crystal & space group & case & functional & remark & work function [eV] \\
\hline
monoclinic Sc2In2GaN5(100) slab & C2/m & film thickness 13.8 Å & BLYP & - & 4.63 \\
monoclinic Ag2In5Sn(010) slab & Cm & film thickness 4.8 Å & optPBE-vdW & - & 4.20 \\
orthorhombic TiMo(010) slab & Pmmn & film thickness 4.7 Å & HSE06 & - & 3.57 \\
Mn2NiAl3 & P4/mmm & (101) surface, 8.0 Å film & MGGAC & - & 4.10 \\
tetragonal Y5ScAl4(110) slab & P4/mmm & film thickness 5.0 Å & HSE06 & - & 2.98 \\
tetragonal InBi (indium monobismuthide) & I4/m & (110) face, film thickness 8.5 Å & r²SCAN & - & 4.23 \\
Ti3MoC4 & R-3m & (11-20) surface, 4.6 Å film & r2SCAN+rVV10 & - & 4.19 \\
rhombohedral BaCa2Zn2Ga2(11-20) slab & R-3m & film thickness 4.5 Å & r²SCAN & - & 2.73 \\
rhombohedral Ti2Pt3Cu3(10-10) slab & R32 & film thickness 8.1 Å & r2SCAN+rVV10 & - & 4.57 \\
TiVSi4 & C2/m & (001) surface, 14.2 Å film & HSE06 & - & 4.32 \\
Ti3Sn & I4/mmm & (100) surface, 8.0 Å film & optPBE-vdW & - & 4.21 \\
Ge2Si3C5 & - & 2D sheet & MVS & doubtful & 4.71 \\
monoclinic LaNiO3(010) slab & C2/c & film thickness 8.2 Å & r²SCAN & doubtful & 5.82 \\
HfCu2In & Fm-3m & (110) surface, 8.9 Å film & HSE06 & - & 4.60 \\
orthorhombic BaSnBi2(001) slab & Cmcm & film thickness 9.0 Å & PBEsol & - & 3.88 \\
Zr4NbN4 & I4/m & (100) surface, 7.1 Å film & PBEsol & - & 2.60 \\
orthorhombic Ti3C2N(010) slab & Immm & film thickness 4.3 Å & r²SCAN & - & 3.32 \\
Hf6Sb2As & P-62m & (10-10) surface, 19.4 Å film & vdW-DF & - & 3.59 \\
MnFe2Ni & R-3m & (11-20) surface, 6.1 Å film & HISS & doubtful & 3.84 \\
tetragonal RhBi4(110) slab & P4/nbm & film thickness 19.9 Å & HSE12s & - & 4.03 \\
trigonal Ca2MgIn6(11-20) slab & P-3m1 & film thickness 9.6 Å & TM & - & 3.91 \\
orthorhombic NbPtPd4(100) slab & Cmmm & film thickness 5.9 Å & r²SCAN & - & 4.64 \\
orthorhombic TaRhSi(001) slab & Pnma & film thickness 10.9 Å & r2SCAN+D3(BJ) & - & 4.21 \\
Zr4NbC4 & - & thin film exposing the (001) face, thickness ≈ 9 Å, indices referred to the ordered cell, Ge substituted for the outermost C & PBEsol & - & 4.47 \\
Zr2Si & I4/mmm & (100) surface, 7.7 Å film & HSE06 & - & 3.43 \\
CaInN & - & thin film exposing the (100) face, thickness ≈ 11 Å, indices referred to the ordered cell, Tl substituted for the outermost In & SCAN+rVV10 & - & 3.36 \\
Co3AgCu2 & P3m1 & (11-20) surface, 7.7 Å film & optPBE-vdW & doubtful: the cells may differ in a second way, such as a distortion that only some of them made, so their differences needn't come from the stated change & 4.47 \\
Mg2PdAl & P63/mmc & (0001) surface, 8.6 Å film & PBEsol & - & 3.03 \\
hexagonal CsMo3S3(10-10) slab & P6_3/m & film thickness 8.0 Å & SCAN+rVV10 & - & 2.78 \\
TiTa2Mo & Immm & (010) surface, 6.9 Å film & HSE06 & - & 4.85 \\
Ag4SnSe5 & - & thin film exposing the (001) face, roughly 8 Å in thickness, outermost Sn sites occupied by Zr & HSE06 & - & 5.58 \\
trigonal RbK5As2(11-20) slab & P3m1 & film thickness 14.4 Å & PBEsol & doubtful & 2.30 \\